When cubic WOsSn (F-43m) is calculated with r²SCAN, the volume is 19.1 Å3/atom.